Computed values

We ran RPBE + a Boltzmann size-effect model on Ni2 Si2 Zr1 [#139] (orientation-averaged, single crystal, diffuse surface scattering (p = 0)) (remark: not checked against measurements; its bulk resistivity comes from a calculation that missed its lab check) and found that its 295 K resistivity of a 5 nm-thick film is 25.0 uOhm cm, its 295 K resistivity of a 10 nm-thick film is 19.7 uOhm cm, its 295 K resistivity of a 20 nm-thick film is 17.0 uOhm cm and its 295 K resistivity of a 50 nm-thick film is 15.4 uOhm cm.

When Be2 Ta3 [#127] (J ⟂ [001] within the (110) surface plane, single crystal, Fuchs-Sondheimer-type diffuse surfaces with p = 0) is calculated with r2SCAN + a Boltzmann size-effect model (remark: not checked against measurements; its bulk resistivity comes from a calculation that missed its lab check; the phonons aren't converged), the 295 K resistivity of a 5 nm-thick film is 45.9 uOhm cm, the 295 K resistivity of a 10 nm-thick film is 42.0 uOhm cm and the 295 K resistivity of a 20 nm-thick film is 40.1 uOhm cm.

When C1 Pb1 Ti2 [#194] (orientation-averaged, single crystal, diffuse surface scattering (p = 0)) is calculated with r2SCAN + a Boltzmann size-effect model (remark: not checked against measurements; its bulk resistivity comes from a calculation that missed its lab check), the 295 K resistivity of a 5 nm-thick film is 48.4 uOhm cm, the 295 K resistivity of a 10 nm-thick film is 38.5 uOhm cm, the 295 K resistivity of a 20 nm-thick film is 33.4 uOhm cm and the 295 K resistivity of a 50 nm-thick film is 30.5 uOhm cm.

When cubic tin monophosphide (J ⟂ [10-1] within the (111) surface plane, single crystal, Fuchs-Sondheimer-type diffuse surfaces with p = 0) is calculated with r2SCAN + a Boltzmann size-effect model (remark: not checked against measurements; its bulk resistivity comes from a calculation that missed its lab check), the 295 K resistivity of a 5 nm-thick film is 21.1 uOhm cm, the 295 K resistivity of a 10 nm-thick film is 15.0 uOhm cm and the 295 K resistivity of a 20 nm-thick film is 11.8 uOhm cm.

When Re2C [P63/mmc] (averaged over orientations, single crystal with fully diffuse surfaces) is calculated with PBEsol + a Boltzmann size-effect model (remark: not checked against measurements; its bulk resistivity comes from a calculation that missed its lab check), the 295 K resistivity of a 5 nm-thick film is 20.3 uOhm cm, the 295 K resistivity of a 10 nm-thick film is 14.5 uOhm cm, the 295 K resistivity of a 20 nm-thick film is 11.3 uOhm cm and the 295 K resistivity of a 50 nm-thick film is 9.38 uOhm cm.

We ran r2SCAN with spin–orbit coupling + a Boltzmann size-effect model on Y2Rh3Ge [R-3m] (averaged over orientations, single crystal with fully diffuse surfaces) (remark: not checked against measurements; its bulk resistivity comes from a calculation that missed its lab check) and found that its 295 K resistivity of a 5 nm-thick film is 50.4 uOhm cm, its 295 K resistivity of a 10 nm-thick film is 41.4 uOhm cm, its 295 K resistivity of a 20 nm-thick film is 36.9 uOhm cm and its 295 K resistivity of a 50 nm-thick film is 34.3 uOhm cm.

We ran r2SCAN + a Boltzmann size-effect model on Cu2 Sc1 [#139] (J ⟂ [010] within the (101) surface plane, single crystal, Fuchs-Sondheimer-type diffuse surfaces with p = 0) (remark: not checked against measurements; its bulk resistivity comes from a calculation that missed its lab check) and found that its 295 K resistivity of a 5 nm-thick film is 30.4 uOhm cm, its 295 K resistivity of a 10 nm-thick film is 22.4 uOhm cm and its 295 K resistivity of a 20 nm-thick film is 18.2 uOhm cm.

When TaB [Cmcm] ((101) top surface, current along [10-1], single crystal with fully diffuse surfaces) is calculated with r2SCAN + a Boltzmann size-effect model (remark: not checked against measurements; its bulk resistivity comes from a calculation that missed its lab check), the 295 K resistivity of a 5 nm-thick film is 22.0 uOhm cm, the 295 K resistivity of a 10 nm-thick film is 16.1 uOhm cm and the 295 K resistivity of a 20 nm-thick film is 12.9 uOhm cm.

We ran r2SCAN + a Boltzmann size-effect model on MoNi3 [Pmmn] ((100) top surface, current along [001], single crystal with fully diffuse surfaces, with the a axis shorter than b) (remark: not checked against measurements; its bulk resistivity comes from a calculation that missed its lab check) and found that its 295 K resistivity of a 5 nm-thick film is 78.0 uOhm cm, its 295 K resistivity of a 10 nm-thick film is 68.1 uOhm cm and its 295 K resistivity of a 20 nm-thick film is 62.8 uOhm cm.

We ran r2SCAN + a Boltzmann size-effect model on Ru2NbAl [Fm-3m] ((001) top surface, current in that plane and perpendicular to [110], single crystal with fully diffuse surfaces) (remark: not checked against measurements; its bulk resistivity comes from a calculation that missed its lab check; it has a gap in HSE06, so may be no metal) and found that its 295 K resistivity of a 5 nm-thick film is 154 uOhm cm, its 295 K resistivity of a 10 nm-thick film is 109 uOhm cm and its 295 K resistivity of a 20 nm-thick film is 81.9 uOhm cm.

We ran r2SCAN + a Boltzmann size-effect model on Al2 Mg1 [#141] (J ⟂ [1-10] within the (110) surface plane, single crystal, Fuchs-Sondheimer-type diffuse surfaces with p = 0) (remark: not checked against measurements; its bulk resistivity comes from a calculation that missed its lab check) and found that its 295 K resistivity of a 5 nm-thick film is 15.4 uOhm cm, its 295 K resistivity of a 10 nm-thick film is 11.1 uOhm cm and its 295 K resistivity of a 20 nm-thick film is 8.67 uOhm cm.

When Ga3 Ni2 [#164] (J ⟂ [0001] within the (11-20) surface plane, single crystal, Fuchs-Sondheimer-type diffuse surfaces with p = 0) is calculated with r2SCAN + a Boltzmann size-effect model (remark: not checked against measurements; its bulk resistivity comes from a calculation that missed its lab check), the 295 K resistivity of a 5 nm-thick film is 14.6 uOhm cm, the 295 K resistivity of a 10 nm-thick film is 10.9 uOhm cm and the 295 K resistivity of a 20 nm-thick film is 8.63 uOhm cm.